First-principles data

Crystal & Space group & Case & Method & DOS within ~0.2 eV of EF [states/eV per atom] \\
\hline
RhAg8(110) surface & I4/mmm & 12.0 Å film & vdW-DF2 & 0.403 \\
Y2GeAs & Cmcm & - & r2SCAN-L & 0.345 \\